Computed values

When the Cd_i defect in orthorhombic RbCdCl3 (Pnma, #62) is calculated with r2SCAN+rVV10 with HSE06 band edges (remark: further charges may be stable), the emission FWHM at room temperature for hole capture in charge state 0 is 0.58 eV.